formula; symmetry; case; functional; result; expt.
alpha-Bi2Mo3O12; -; using the r²SCAN-relaxed structure; CAM-B3LYP; calculated electronic band gap 6.6 eV; band gap = 2.88 eV
MoSi2-type Hf2Cu; I4/mmm; -; revTPSS; E_f -0.1 eV atom⁻¹; -
orthorhombic Bi2I4O13; P2_12_12_1, No. 19; using the r²SCAN-relaxed structure; B3LYP; calculated electronic band gap 4.8 eV; -
K2Hg(CN)4; Fd-3m; -; rev-vdW-DF2; bulk elastic modulus 17 GPa; -